Simulation summary

compound, case, method, remark, result
third transition state in the aqueous cleavage of the Si-N bond of Si(SiH3)(NH2)2-NHSiH3 (a cluster model of silicon-rich nitride) by HF with H3O⁺, "3 further explicit waters, etchant at 1 mol/L, its parts already together, associative path; at this point: H transfer", ωB97M-V/SMD//B3LYP-D4, -, Wiberg bond order (WBO) of the silicon–nitrogen bond to the leaving group 0.62; IAO atomic charge at the Si centre 1.45 e; IAO charge on the leaving N -1.16 e
the gas-phase reaction SiH3(OiPr) → SiH2(OiPr) + H, -, ωB97M(2)//PBE0-D3(BJ), -, BDE at 298 K 386.9 kJ mol⁻¹
hydrogenated amorphous silicon carbide (SiC:H) with 42% H (modelled as Si40C44H60), one NO molecule, r2SCAN+rVV10, "not checked against measurements; the glass is a bond-switching model; the search can miss sites where the gas takes an electron or reacts; for the intact gas, which may also react with the glass; in some cells the gas is partly an ion, which semilocal DFT favours, or the barrier is only a lower bound for its path, or a lower path may be missing, or what the saddle joins is unconfirmed, or the top is approximate, as no saddle converged", "median permeation activation energy EP (5 cells, maximum along the most favorable pathway through the glass, measured from the free gas) 1.26 eV; ZPE-corrected permeation barrier (highest point on the lowest-barrier path through the glass, relative to the free gas, median of 5 cells) 1.31 eV; activation energy for diffusion, from the most stable site to the top of the easiest path through the glass (median of 5 cells) 1.53 eV; E_diff incl. ZPE (top of easiest path through the glass vs. lowest site, median of 5 cells) 1.55 eV"
the reaction CCHCCHCO* → CHCCHC* + CO* on Ir(111), -, optB88-vdW//rev-vdW-DF2, not checked against measurements, ΔrE for separately adsorbed species -0.64 eV
amorphous In-Ga-Zn oxide (In:Ga:Zn = 2:1:1), "In atom (bonded to 5 O; 2.69 Å from the defect) at an O vacancy (charge +2; the missing O was bonded to 3 In and 1 Zn; nearest metals In at 2.2 Å, In at 2.6 Å, Zn at 2.7 Å, In at 2.7 Å and In at 3.3 Å)", HSE06 on r2SCAN geometries, "such values missed their lab check, which had only other elements; a learned potential made the glass; includes a lasting rearrangement of the glass", QCC C_Q for In-115 259 MHz
aqueous-phase HBr attack that cleaves the Al–O bond of the Al-silicate model cluster Al(OH)2(H2O)-OSi(OH)3, "3 further explicit waters, etchant at 1 mol/L, its parts already together, a path on which the metal first binds the new group", ωB97M-V/SMD//B3LYP-D4, "this method missed its lab check; the metal has fewer neighbors than in many solids, so may react far more easily than its film; the metal may hold too few waters; ωB97M-V's barriers on metals are below measured ones; forms with a further bridge, which can be much lower, were left out", "gas-phase electronic contribution to the activation free energy at 25 °C -8.2 kJ mol⁻¹; ΔΔG‡_solv (continuum model, 25 °C) 72.8 kJ mol⁻¹; contribution of the zero-point energy change to the free energy of activation at 25 °C -4.8 kJ mol⁻¹; thermal enthalpy correction to ΔG‡ (excluding ZPE) at 25 °C -1.3 kJ mol⁻¹; entropic component of the activation free energy (−TΔS, 25 °C) 1.8 kJ mol⁻¹"
"AlN(10-10) with NH2 and H coadsorbed on all surface Al and N sites, respectively (one per site)", "reaction N-AlMeCl* + H → N-AlCl(CH2)* + H2 (hydrogen abstraction by a radical; following N-H* + AlMe2Cl → N-AlMeCl* + CH4; the grafted Al is bonded to one N and one NH2 of the surface), 0.93 nm² cell", r2SCAN+rVV10, charges from the smooth valence density, q_Bader(reacting C) at the TS -0.73 e
gas-phase ion-pair formation e⁻ + Ir(acac)(C4H6) → Ir(C4H6)⁺ + acac⁻ + e⁻, "acac: acetylacetonato, ligand: butadiene", ωB97M-V//ωB97X-D3(BJ), not checked against measurements, thermochemical threshold at 0 K 8.67 eV
4H-SiC (P63mc) with a substitutional N concentration of 1.0×10²¹/cm³ (2.08% of Si lattice sites), "periodic array of neutral dopants, site beside 4 C (hexagonal), at the undoped r2SCAN lattice, site symmetry 3m, no spin-orbit coupling", TASK on r2SCAN geometries, "not checked against measurements; another form is close in energy, and other methods may prefer it", calculated mean energy of the minority-spin N p level in the gap (above the valence band edge) 2.32 eV; calculated bottom of the minority-spin N p level in the gap (above the valence band edge) 2.28 eV; calculated top of the minority-spin N p level in the gap (above the valence band edge) 2.35 eV; filling of the minority-spin N p level in the gap 0.0 %; share on N of the minority-spin N p level in the gap 29 %
SiH2(SH)⁻(g) → SiH(SH)(g) + H⁻(g), -, ωB97M-V//ωB97X-D3(BJ), not checked against measurements, ΔE of dissociation at 0 K 3.18 eV
a free-standing (001) film of 6 cation layers cut from anatase (I41/amd) TiO2, "2×2 cell, with 3 H2O taken up on each face per 57 Å² cell", LDA on r2SCAN+rVV10 geometries, the same calculation in r2SCAN+rVV10 missed its lab check, "surface energy γ (mean of both faces, relative to the crystal and free H2O at 0 K) 0.02 J/m^2; E_ads per H2O on the clean slab (negative if exothermic) -1.556 eV"
complex of one oxygen vacancy and 2 hydrogen atoms near the a-HfO2/a-InGaZnO4 interface, 0.8 Å into the amorphous InGaZnO4 from interface 1, r2SCAN, one site in one model; a nearby site is lower; a lower state of another sort isn't counted; includes a wider rearrangement of the stack; a lower structure may be missing; not checked against measurements, "passivation energy gain relative to 2 free H atoms (positive = bound), for charge +2 both with and without the added atoms 5.21 eV"